When a surface W atom (bonded to 10 W, and to Cl and Mo of the adsorbate; 0.1 Å above the adsorbate-free surface's top heavy atom; one of 2 alike) beside reacted MoCl5 (split into Cl2Mo (on W) and 3 × Cl (on W)) on bare W(110) (coverage 0.88 per nm²) is calculated with r2SCAN on r2SCAN+rVV10 geometries (remark: other products may be lower), the ground-state Bader charge of W is 0.27 e and the net Bader charge of the core-ionized tungsten atom, core-hole charge included is -0.34 e. When the transition state of the gas-phase silylation BCl3 + SiH2Cl2 → BCl2SiHCl2 + HCl (singlet path) is calculated with ωB97X-D3(BJ), the H···Cl separation in the nascent bond is 1.48 angstrom and the H–Cl Mayer bond order (forming bond) is 0.51. We ran DFT (LDA) on HfO2:Zr in the polar orthorhombic phase at 50% cation substitution, the dopants filling adjacent (010) cation planes in turn (free of stress, Hf16Zr16O64 per cell, coherent 180° polarization switching through the tetragonal (t) phase) (remark: not checked against measurements) and found that its switching barrier E_b is 57.3 meV per formula unit, its energy offset of the reversed-polarization state from the starting state, without dopant migration is 0.0 meV per formula unit and its half the switched polarization along c is 56.5 μC/cm². When the gas-phase reaction Te(NMe2)2 + H2O → Te(NMe2)(OH) + HNMe2 is calculated with ωB97M(2)//PBE0-D3(BJ) (remark: not checked against measurements), the reaction enthalpy at 298 K is 8.4 kJ mol⁻¹. We ran transition-state theory on r2SCAN+rVV10 on the reaction O-H* + Hf(OtBu)4 → O-Hf(OtBu)3* + tBuOH (Hf(OtBu)4 = tetrakis(tert-butoxo)hafnium) at a full inhibitor layer of aniline (bound by aniline + OH* → C6H6N* + H2O; 4.2 per nm²) on amorphous HfO2 with 6.7 OH/nm² (lateral cell area 1.19 nm², under 10 Pa of gas) (remark: not checked against measurements; a surface atom is drawn up, over an unknown barrier; an unconfirmed saddle; crowded by its periodic images; one patch of a glass that a learned potential made; with estimated vibrations) and found that its Arrhenius activation energy for reaction from the adsorbed state (250 °C) is 2.31 eV, its log10 of the prefactor of the reaction from the adsorbed state in s⁻¹ at 250 °C is 8.8 and its log10[k(250 °C)/s⁻¹] for the adsorbed precursor state reacting is -13.5. We ran LAK on r2SCAN geometries on an O atom (bonded to 2 In and 1 Ga; 3.92 Å from the defect) at interstitial H (charge +1; as a hydroxyl; nearest metals Ga at 2.5 Å, Ga at 2.6 Å, In at 2.7 Å, In at 2.8 Å and In at 2.9 Å) in a-In-Ga-O (cation ratio In:Ga = 2:1) (remark: such values missed their lab check; a learned potential made the glass) and found that its C_Q(¹⁷O) is 4.66 MHz. We ran DFT (PBEsol) on (Zn, Si)-codoped w-Al0.75Sc0.25N with Zn on 8.33% and Si on 8.33% of cation sites (relaxed lattice parameters and positions (zero stress), one Al28Sc12Si4Zn4N48 SQS, no configurational averaging) (remark: not checked against measurements) and found that its lattice constant a is 3.222 angstrom and its c-axis length is 5.000 angstrom. We ran PBE0-D3(BJ)//ωB97X-D3(BJ) on Ta(O)H → TaO + H (gas phase) (remark: not checked against measurements; a ground state's spin is unsure) and found that its bond dissociation energy at 0 K is 2.66 eV. When a Ga atom (neighbours O at 1.86, 1.93, 1.94 and 2.10 Å; H at 1.74 Å; nearest metal Zn at 3.14 Å; 1.74 Å from the defect) at interstitial H (charge -1; as H on metal; nearest metals Ga at 1.7 Å, Zn at 1.8 Å, Zn at 2.1 Å, Zn at 3.3 Å and Ga at 3.7 Å) in a-InGaZnO4 (low density, 5.53 g/cc) is calculated with LAK on r2SCAN geometries (remark: such values missed their lab check; a learned potential made the glass; usually not the lowest form at this charge; includes a lasting rearrangement of the glass), the ⁷¹Ga QCC (C_Q) is -7.5 MHz and the quadrupole asymmetry parameter η is 0.46. We ran scalar-relativistic r2SCAN on an isolated pair of neutral Mo and Os atoms (lowest electronic state found, spin-unrestricted) and found that its ⟨S²⟩(R = 0.8 Å) is 2.38, its ⟨S²⟩(R = 0.9 Å) is 2.09, its ⟨S²⟩(R = 1 Å) is 2.05, its ⟨S²⟩(R = 1.1 Å) is 2.04, its ⟨S²⟩(R = 1.2 Å) is 1.04 and its ⟨S²⟩(R = 1.3 Å) is 2.01. When an O atom (bonded to 3 Ga; 3.01 Å from the defect) at an O vacancy holding two H (charge +2; as one H on metal and a hydroxyl; the missing O was bonded to 2 Ga and 2 Zn; nearest metals Ga at 1.8 Å, Zn at 2.2 Å, Ga at 2.3 Å, Zn at 2.5 Å and Ga at 3.2 Å) in a-Ga-Zn-O (cation ratio Ga:Zn = 5:1) is calculated with DFT (r2SCAN) (remark: such values missed their lab check; a learned potential made the glass), the C_Q(¹⁷O) is 5.92 MHz and the quadrupole asymmetry parameter η is 0.31. We ran rev-vdW-DF2 on CH3CHCH(ads) → CH2CHCH(ads) + H(ads) on hexagonal MoSi2(10-11) (Si termination) (remark: this method missed its lab check) and found that its E_TS − E_IS, with the adsorbed reactant as initial state is 1.22 eV.